DFT results

According to r²SCAN, TiIr6Zn5 in Cmmm has a PDOS(E$_F$) of titanium 3d orbitals per eV per atom of Ti of 0.30, a PDOS(E$_F$) of iridium 5d orbitals per eV per atom of Ir of 0.47 and a PDOS(E$_F$) of zinc 3d orbitals per eV per atom of Zn of 0.027. At the r²SCAN level, Pd$_6$NbMg in P4/mmm shows a PDOS(E$_F$) of niobium 4d orbitals per eV per atom of Nb of 0.47 and a PDOS(E$_F$) of palladium 4d orbitals per eV per atom of Pd of 0.29. According to r²SCAN, Y$_5$SeS$_5$ in C2/m has a PDOS(E$_F$) of yttrium 4d orbitals per eV per atom of Y of 0.56, a PDOS(E$_F$) of selenium 4p orbitals per eV per atom of Se of 0.064 and a PDOS(E$_F$) of sulfur 3p orbitals per eV per atom of S of 0.054. At the r²SCAN level, Al$_2$Au$_8$Mn in P-1 shows a PDOS(E$_F$) of manganese 3d orbitals per eV per atom of Mn of 0.23, a PDOS(E$_F$) of gold 5d orbitals per eV per atom of Au of 0.065 and a PDOS(E$_F$) of aluminum 3p orbitals per eV per atom of Al of 0.33. According to r²SCAN, Ag$_{17}$Sr$_2$ in R-3m has a PDOS(E$_F$) of strontium 4d orbitals per eV per atom of Sr of 0.36 and a PDOS(E$_F$) of silver 4d orbitals per eV per atom of Ag of 0.032. According to r²SCAN, Ca3Zn9Ge2 in Immm has a PDOS(E$_F$) of calcium 3d orbitals per eV per atom of Ca of 0.58, a PDOS(E$_F$) of zinc 3d orbitals per eV per atom of Zn of 0.009, a PDOS(E$_F$) of germanium 4s orbitals per eV per atom of Ge of 0.039 and a PDOS(E$_F$) of germanium 4p orbitals per eV per atom of Ge of 0.41. According to r²SCAN, Zn$_2$MgCuS$_4$ in I-42m has a PDOS(E$_F$) of copper 3d orbitals per eV per atom of Cu of 1.74, a PDOS(E$_F$) of zinc 3d orbitals per eV per atom of Zn of 0.049 and a PDOS(E$_F$) of sulfur 3p orbitals per eV per atom of S of 0.76. According to r²SCAN, Al$_2$La$_5$ in Ibam has a PDOS(E$_F$) of lanthanum 5d orbitals per eV per atom of La of 1.09, a PDOS(E$_F$) of lanthanum 4f orbitals per eV per atom of La of 0.11 and a PDOS(E$_F$) of aluminum 3p orbitals per eV per atom of Al of 0.39. At the r²SCAN level, Sc5Sn2Bi in I4/mcm shows a PDOS(E$_F$) of scandium 3d orbitals per eV per atom of Sc of 1.07, a PDOS(E$_F$) of tin 5s orbitals per eV per atom of Sn of 0.007, a PDOS(E$_F$) of tin 5p orbitals per eV per atom of Sn of 0.20, a PDOS(E$_F$) of bismuth 6s orbitals per eV per atom of Bi of 0.004 and a PDOS(E$_F$) of bismuth 6p orbitals per eV per atom of Bi of 0.050. According to r²SCAN, Zn$_8$Pt$_2$Rh in Immm has a PDOS(E$_F$) of rhodium 4d orbitals per eV per atom of Rh of 0.52, a PDOS(E$_F$) of platinum 5d orbitals per eV per atom of Pt of 0.20 and a PDOS(E$_F$) of zinc 3d orbitals per eV per atom of Zn of 0.007. At the r²SCAN level, OsErB$_4$ in Pbam shows a PDOS(E$_F$) of erbium 5d orbitals per eV per atom of Er of 0.14, a PDOS(E$_F$) of osmium 5d orbitals per eV per atom of Os of 0.35 and a PDOS(E$_F$) of boron 2p orbitals per eV per atom of B of 0.072. At the r²SCAN level, KTl$_3$C$_4$O$_{12}$ in R32 shows a PDOS(E$_F$) of thallium 6s orbitals per eV per atom of Tl of 0.73, a PDOS(E$_F$) of thallium 6p orbitals per eV per atom of Tl of 0.024, a PDOS(E$_F$) of carbon 2p orbitals per eV per atom of C of 0.028 and a PDOS(E$_F$) of oxygen 2p orbitals per eV per atom of O of 0.14. At the r²SCAN level, IrMn$_3$Ta$_2$ in R-3m shows a PDOS(E$_F$) of tantalum 5d orbitals per eV per atom of Ta of 1.06, a PDOS(E$_F$) of manganese 3d orbitals per eV per atom of Mn of 0.66 and a PDOS(E$_F$) of iridium 5d orbitals per eV per atom of Ir of 0.31. At the r²SCAN level, SnPdRhHf in F-43m shows a PDOS(E$_F$) of hafnium 5d orbitals per eV per atom of Hf of 0.65, a PDOS(E$_F$) of rhodium 4d orbitals per eV per atom of Rh of 0.52, a PDOS(E$_F$) of palladium 4d orbitals per eV per atom of Pd of 0.36, a PDOS(E$_F$) of tin 5s orbitals per eV per atom of Sn of 0.033 and a PDOS(E$_F$) of tin 5p orbitals per eV per atom of Sn of 0.40. According to r²SCAN, PtFe$_5$ in P4/mmm has a PDOS(E$_F$) of iron 3d orbitals per eV per atom of Fe of 0.50 and a PDOS(E$_F$) of platinum 5d orbitals per eV per atom of Pt of 0.22. According to r²SCAN, Eu$_3$LiO$_4$ in Pnma has a PDOS(E$_F$) of europium 5d orbitals per eV per atom of Eu of 0.046, a PDOS(E$_F$) of europium 4f orbitals per eV per atom of Eu of 3.12 and a PDOS(E$_F$) of oxygen 2p orbitals per eV per atom of O of 0.11. According to r²SCAN, Ga$_3$Rh$_2$NiTi$_3$ in P-62m has a PDOS(E$_F$) of titanium 3d orbitals per eV per atom of Ti of 0.33, a PDOS(E$_F$) of nickel 3d orbitals per eV per atom of Ni of 0.25, a PDOS(E$_F$) of rhodium 4d orbitals per eV per atom of Rh of 0.080, a PDOS(E$_F$) of gallium 4s orbitals per eV per atom of Ga of 0.007 and a PDOS(E$_F$) of gallium 4p orbitals per eV per atom of Ga of 0.12. At the r²SCAN level, Ca$_3$Sr$_{12}$Ba in P4/mmm shows a PDOS(E$_F$) of barium 5d orbitals per eV per atom of Ba of 1.17, a PDOS(E$_F$) of strontium 4d orbitals per eV per atom of Sr of 0.66 and a PDOS(E$_F$) of calcium 3d orbitals per eV per atom of Ca of 0.38. At the r²SCAN level, CoTaP in Pnma shows a PDOS(E$_F$) of tantalum 5d orbitals per eV per atom of Ta of 0.56, a PDOS(E$_F$) of cobalt 3d orbitals per eV per atom of Co of 0.57 and a PDOS(E$_F$) of phosphorus 3p orbitals per eV per atom of P of 0.079. At the r²SCAN level, Al$_{12}$PdLa$_4$ in Im-3m shows a PDOS(E$_F$) of lanthanum 5d orbitals per eV per atom of La of 0.34, a PDOS(E$_F$) of lanthanum 4f orbitals per eV per atom of La of 0.070, a PDOS(E$_F$) of palladium 4d orbitals per eV per atom of Pd of 0.068 and a PDOS(E$_F$) of aluminum 3p orbitals per eV per atom of Al of 0.15. According to r2SCAN+U, RuCu$_3$O$_6$ in R-3 has a PDOS(E$_F$) of copper 3d orbitals per eV per atom of Cu of 0.087, a PDOS(E$_F$) of ruthenium 4d orbitals per eV per atom of Ru of 0.68 and a PDOS(E$_F$) of oxygen 2p orbitals per eV per atom of O of 0.24. At the r²SCAN level, ZnAg$_2$La$_5$ in I4/mcm shows a PDOS(E$_F$) of lanthanum 5d orbitals per eV per atom of La of 1.41, a PDOS(E$_F$) of lanthanum 4f orbitals per eV per atom of La of 0.14, a PDOS(E$_F$) of silver 4d orbitals per eV per atom of Ag of 0.088 and a PDOS(E$_F$) of zinc 3d orbitals per eV per atom of Zn of 0.019. At the r²SCAN level, RhPt6Cu5 in Immm shows a PDOS(E$_F$) of rhodium 4d orbitals per eV per atom of Rh of 2.32, a PDOS(E$_F$) of platinum 5d orbitals per eV per atom of Pt of 0.86 and a PDOS(E$_F$) of copper 3d orbitals per eV per atom of Cu of 0.34. At the r²SCAN level, AlYLaGe in Amm2 shows a PDOS(E$_F$) of lanthanum 5d orbitals per eV per atom of La of 0.74, a PDOS(E$_F$) of lanthanum 4f orbitals per eV per atom of La of 0.056, a PDOS(E$_F$) of yttrium 4d orbitals per eV per atom of Y of 0.78, a PDOS(E$_F$) of aluminum 3p orbitals per eV per atom of Al of 0.25, a PDOS(E$_F$) of germanium 4s orbitals per eV per atom of Ge of 0.006 and a PDOS(E$_F$) of germanium 4p orbitals per eV per atom of Ge of 0.11. At the r2SCAN+rVV10 level, Zn$_2$LaSr$_2$As$_4$ in C2/m shows a PDOS(E$_F$) of strontium 4d orbitals per eV per atom of Sr of 0.059, a PDOS(E$_F$) of lanthanum 5d orbitals per eV per atom of La of 0.43, a PDOS(E$_F$) of lanthanum 4f orbitals per eV per atom of La of 0.072, a PDOS(E$_F$) of zinc 3d orbitals per eV per atom of Zn of 0.008, a PDOS(E$_F$) of arsenic 4s orbitals per eV per atom of As of 0.035 and a PDOS(E$_F$) of arsenic 4p orbitals per eV per atom of As of 0.34. According to r²SCAN, Zn$_2$Au$_3$Pd in C2/m has a PDOS(E$_F$) of palladium 4d orbitals per eV per atom of Pd of 0.20, a PDOS(E$_F$) of gold 5d orbitals per eV per atom of Au of 0.070 and a PDOS(E$_F$) of zinc 3d orbitals per eV per atom of Zn of 0.007. At the r²SCAN level, GaNi$_7$ in Fm-3m shows a PDOS(E$_F$) of nickel 3d orbitals per eV per atom of Ni of 1.08, a PDOS(E$_F$) of gallium 4s orbitals per eV per atom of Ga of 0.12 and a PDOS(E$_F$) of gallium 4p orbitals per eV per atom of Ga of 0.16. According to r²SCAN, IrCa$_2$Si$_2$ in C2/m has a PDOS(E$_F$) of calcium 3d orbitals per eV per atom of Ca of 0.28, a PDOS(E$_F$) of iridium 5d orbitals per eV per atom of Ir of 0.36 and a PDOS(E$_F$) of silicon 3p orbitals per eV per atom of Si of 0.30. At the r²SCAN level, TiTaIn2 in P4/mmm shows a PDOS(E$_F$) of titanium 3d orbitals per eV per atom of Ti of 1.00, a PDOS(E$_F$) of tantalum 5d orbitals per eV per atom of Ta of 0.53, a PDOS(E$_F$) of indium 5s orbitals per eV per atom of In of 0.009 and a PDOS(E$_F$) of indium 5p orbitals per eV per atom of In of 0.098. According to r²SCAN, Zn$_2$Ag$_9$Sc$_3$ in Immm has a PDOS(E$_F$) of scandium 3d orbitals per eV per atom of Sc of 1.43, a PDOS(E$_F$) of silver 4d orbitals per eV per atom of Ag of 0.053 and a PDOS(E$_F$) of zinc 3d orbitals per eV per atom of Zn of 0.007. According to r²SCAN, CuBaAs$_2$ in Fmm2 has a PDOS(E$_F$) of barium 5d orbitals per eV per atom of Ba of 0.52, a PDOS(E$_F$) of copper 3d orbitals per eV per atom of Cu of 0.41, a PDOS(E$_F$) of arsenic 4s orbitals per eV per atom of As of 0.022 and a PDOS(E$_F$) of arsenic 4p orbitals per eV per atom of As of 0.81. According to r2SCAN+rVV10, C$_{18}$H$_{12}$CuS$_{12}$ in P-1 has a PDOS(E$_F$) of copper 3d orbitals per eV per atom of Cu of 0.029, a PDOS(E$_F$) of carbon 2p orbitals per eV per atom of C of 0.052, a PDOS(E$_F$) of hydrogen 1s orbitals per eV per atom of H of 0.003 and a PDOS(E$_F$) of sulfur 3p orbitals per eV per atom of S of 0.14.